SbNO2F6 [Cmmm] | LDA (remark: doubtful) | electron effective mass: 7.48 m_e